PET-MAD-S 1.6 (machine-learned potential) predicts that Ru4RhAl (P-6m2) has an isotropic shear modulus μ (Hill approximation) of 128.8 GPa, a polycrystalline Young's modulus (Hill) of 326.7 GPa, an elastic stiffness constant C11 of 417.2 GPa, an elastic stiffness constant C12 of 150.0 GPa, an elastic stiffness constant C13 of 124.1 GPa and an elastic stiffness constant C33 of 481.4 GPa.